First-principles data

r²SCAN molecular dynamics gives the recoil ejection of In from the surface of bare In0.5Ga0.5As(110) slab (indium at a depth of 0.71 Å from the slab's highest atom, attached through 3 In–As bonds, recoiling perpendicularly outward, 0 K, 1.46 nm² cell) (remark: not checked against measurements) a residual outward E_k of escaped In (est., E_recoil = 6.059 eV) of 0.18 eV, a residual outward E_k of escaped In (est., E_recoil = 6.392 eV) of 0.45 eV and a residual outward E_k of escaped In (est., E_recoil = 7.755 eV) of 1.81 eV.